Computed values

Formula & Space group & Case & Functional & Average volume per atom [Å³/atom] \\
\hline
Sn2S3Se & Pm & +3% biaxial strain in the (100) plane & DFT (LDA) & 23.0 \\